{"formula": "InCoY2", "sg": "#63", "xc": "r²SCAN", "bulk modulus B0 [GPa]": 61}
{"formula": "Ga3In8Ni28MgN8", "sg": "#6", "xc": "revTPSS", "ρ [g/cm^3]": 8.78, "density of states at the Fermi level [per eV per atom]": 0.33}
{"formula": "D023-Ga3Zr", "xc": "r²SCAN", "ρ [g/cm^3]": 7.32, "energy relative to the most stable decomposition products [meV atom⁻¹]": -40, "cohesive energy of the solid [eV/atom]": 4.07, "density of states at the Fermi level [per eV per atom]": 0.21}
{"formula": "AlY2Si", "sg": "#11", "xc": "r²SCAN", "bulk modulus B0 [GPa]": 78}
{"formula": "La4CuSb4", "sg": "P-43m", "xc": "r²SCAN", "ρ [g/cm^3]": 6.41, "energy relative to the most stable decomposition products [meV atom⁻¹]": 48, "cohesive energy of the solid [eV/atom]": 4.62, "density of states at the Fermi level [per eV per atom]": 0.27}
{"formula": "OsBeSi", "sg": "Ama2", "case": "(110) surface", "xc": "r²SCAN", "surface energy per unit area [J/m2]": 2.76}
{"formula": "CdCu2SiS4", "sg": "#121", "xc": "r²SCAN", "shear modulus [GPa]": 31, "Young's modulus E [GPa]": 83}
{"formula": "ZrHf2YN4", "sg": "#166", "xc": "GGA-PBEsol", "ρ [g/cm^3]": 10.18, "energy relative to the most stable decomposition products [meV atom⁻¹]": 18, "density of states at the Fermi level [per eV per atom]": 0.28}
{"formula": "HfS2", "sg": "#186", "xc": "r2SCAN+D4", "mean atomic volume [Å³ per atom]": 23.1}
{"formula": "Ga7HfSb8(111) surface", "sg": "#216", "xc": "r²SCAN", "remark": "on the second side of (111), C next to Ga, H to Ga and Sb", "dissociative adsorption barrier of gas-phase CH4 (r2SCAN) [eV]": 1.89, "ETS for CH4 dissociation in r2SCAN [eV]": 1.89}
{"formula": "Na2Rb", "sg": "#191", "xc": "r²SCAN", "ρ [g/cm^3]": 1.33, "energy relative to the most stable decomposition products [meV atom⁻¹]": 49, "cohesive energy of the solid [eV/atom]": 0.92, "density of states at the Fermi level [per eV per atom]": 0.56}
{"formula": "Th2KSb3", "sg": "#164", "xc": "r2SCAN+rVV10", "E_f [eV/atom]": -0.94}
{"formula": "PdCo2Mn2Sb2", "sg": "#115", "xc": "r²SCAN", "net spin moment [Bohr magnetons per atom]": 1.53}
{"formula": "Pt3Sb(105) surface", "sg": "#139", "xc": "r²SCAN", "surface energy per unit area [J/m2]": 1.02}
{"formula": "In2Rh", "sg": "#123", "xc": "r²SCAN", "net spin moment [Bohr magnetons per atom]": 0.00}
{"formula": "ThAgPO", "sg": "P4/nmm", "xc": "r²SCAN", "E_f [eV/atom]": -2.07}
{"formula": "Be4ZrLa2", "sg": "#166", "xc": "r2SCAN+rVV10", "bulk modulus B0 [GPa]": 57}
{"formula": "AgCa4Te5", "sg": "#87", "xc": "r²SCAN", "ρ [g/cm^3]": 4.81, "energy relative to the most stable decomposition products [meV atom⁻¹]": 99, "cohesive energy of the solid [eV/atom]": 3.71, "density of states at the Fermi level [per eV per atom]": 0.57}
{"formula": "Ni16Dy6Ge7", "sg": "#225", "xc": "r²SCAN", "shear modulus [GPa]": 64, "Young's modulus E [GPa]": 168}
{"formula": "CsTlI4", "sg": "P21/c", "xc": "r2SCAN+rVV10", "net spin moment [Bohr magnetons per atom]": 0.00}
{"formula": "FeTcTi2(114) surface", "sg": "#123", "xc": "r²SCAN", "surface energy per unit area [J/m2]": 2.68}
{"formula": "orthorhombic Ni3Sb", "xc": "r²SCAN", "E_f [eV/atom]": -0.10, "experimental value": "formation enthalpy -75.3 kJ/mol, or -0.195 eV/atom (δ)"}
{"formula": "Bi3Tl3Au2Ni", "sg": "#189", "xc": "r²SCAN", "net spin moment [Bohr magnetons per atom]": 0.00}
{"formula": "Zr12CsSi12Te8Se4Br", "sg": "#65", "xc": "r2SCAN+rVV10", "theoretical Eg [eV]": 0.00}
{"formula": "SnGeAs", "sg": "#166", "xc": "r2SCAN+rVV10", "mean atomic volume [Å³ per atom]": 25.8}
{"formula": "Al2Ga4MnTa(001) surface", "sg": "#129", "xc": "RPBE", "DFT-RPBE adsorption energy E_ads of H [eV]": -0.17}
{"formula": "ZnHg2Se3", "sg": "#9", "xc": "r2SCAN+rVV10", "shear modulus [GPa]": 17, "Young's modulus E [GPa]": 47}
{"formula": "CoLaGe", "sg": "#129", "xc": "r²SCAN", "largest site-resolved magnetic moment [μ_B]": 1.48, "μ0M [T]": 0.00, "magnitude of the spin polarization at the Fermi level [%]": 0.00, "energy of the lowest non-ferromagnetic order relative to the ferromagnetic state [meV per magnetic atom]": -38}
{"formula": "GaCu2", "sg": "#160", "xc": "GGA-PBEsol", "mean atomic volume [Å³ per atom]": 12.6}
{"formula": "orthorhombic TiGd2O5", "xc": "r²SCAN", "shear modulus [GPa]": 66, "Young's modulus E [GPa]": 172}
{"formula": "Ta4CN3", "sg": "P63/mmc", "xc": "r²SCAN", "net spin moment [Bohr magnetons per atom]": 0.00}
{"formula": "AlAgSeS", "sg": "#33", "xc": "r2SCAN+rVV10", "ρ [g/cm^3]": 4.53, "energy relative to the most stable decomposition products [meV atom⁻¹]": 9, "cohesive energy of the solid [eV/atom]": 3.96}